HSE06 on r²SCAN geometries run on amorphous Ga-Zn-O with Ga:Zn = 1:1, Zn atom (bonded to 4 O; 2.40 Å from the defect) at interstitial H (charge -1; as H on metal; nearest metals Zn at 1.6 Å, Ga at 1.8 Å, Zn at 2.4 Å, Ga at 3.0 Å and Zn at 3.1 Å) (remark: such values missed their lab check; a learned potential made the glass; usually not the lowest form at this charge) finished: C_Q (e²qQ/h) of ⁶⁷Zn = 32.6 MHz